Computed values

| Compound | Symmetry | Case | Functional | Remark | Calculated band gap [eV] | observed |
|---|---|---|---|---|---|---|
| Pb2HfSnO6 | P4/mmm | at 16 GPa | DFT (LDA) | - | 2.47 | - |
| rock-salt potassium bromide | - | at 1 GPa | GW (G0W0@LDA) | - | 7.07 | KBr (rock salt, Fm-3m) at ambient pressure: band gap 7.4 eV (mostly low-temperature values) |
| Sr<sub>3</sub>ZrSn<sub>2</sub>O<sub>9</sub> | Pmm2 | - | HSE06@PBE | - | 3.63 | - |
| cubic CuTi<sub>2</sub>S<sub>4</sub> | - | - | DFT-PBEsol | - | 0.00 | band gap 0 eV (spinel, metallic, no gap) |
| calcite-type cadmium carbonate | - | - | GW (G0W0@PBE) | - | 4.57 | - |
| Re<sub>2</sub>Se<sub>3</sub>Te | P3m1 | - | PW91 | - | 0.00 | - |
| InGa<sub>4</sub>P<sub>2</sub>Sb<sub>3</sub> | R3m | +1.5% biaxial strain parallel to (0001) | DFT-r2SCAN | - | 0.00 | - |
| PbCuOS | Pmmm | - | DFT (LDA) | - | 0.00 | - |
| SrSnSb | R3 | - | DFT-HSE06 | - | 0.00 | - |
| InGaScAs<sub>3</sub> | P3m1 | - | WC | doubtful: the gap is so narrow that the bands may be crossed or inverted | 0.12 | - |
| In<sub>2</sub>Al<sub>3</sub>As<sub>5</sub> | R3m | +3% biaxial strain parallel to (0001) | DFT-PBE | - | 0.65 | - |
| Mo<sub>2</sub>SSe<sub>3</sub> | - | atomically thin sheet, +1.6% in-plane biaxial strain | DFT (LDA) | - | 1.46 | - |
| TaNbRu5Co | Immm | +3% uniaxial strain along [100] | DFT-r2SCAN | - | 0.00 | - |
| W<sub>2</sub>SSe<sub>3</sub> | - | atomically thin sheet | HSE06@PBE | - | 2.19 | - |
| VTaSe<sub>4</sub> | P-6m2 | -2% biaxial strain parallel to (0001) | DFT-r2SCAN | - | 0.00 | - |
| hexagonal GST-147 | - | - | rev-vdW-DF2 | doubtful: the gap is so narrow that the bands may be crossed or inverted | 0.10 | GeSb4Te7 (amorphous): optical gap 0.5 eV (film, optical transmission) |